DFT results

We ran PBE on a (110)-oriented film of tin(IV) oxide (SnO2) (with a thickness of about 7 Å) and found that its IP is 6.75 eV.
When a (100)-oriented Mg2ZnO3 surface in #12 (film thickness 12.8 Å) is calculated with PBE+D3(BJ) (remark: doubtful: it includes the strain energy of another functional's geometry), the surface energy γ is 1.31 J/m².